Computed values

When neutral As$_{\mathrm{P}}$ (site 1 of 4) in monoclinic ordered AlP$_{0.8}$As$_{0.2}$ (Cm) (50-atom cell, from the pure elements) is calculated with DFT (PBEsol), the defect formation energy is 0.3 eV.

We ran SCAN on a trigonal HgCd$_2$S$_3$(11-20) slab (P3m1) (8.3 Å film) (remark: doubtful: it includes the strain energy of another functional's geometry) and found that its surface energy is 0.4 J/m2.

We ran PET-OMAD-S+D3(BJ) (machine-learned potential) on P substituting for S (site 2 of 6) in W2S3Te (P3m1) (1 in 18) and found that its substitution energy is 1.3 eV.

When Mg2ZnNiO4 (Cmmm) is calculated with r2SCAN meta-GGA (remark: not the ground state), the volume is 9 Å³/atom.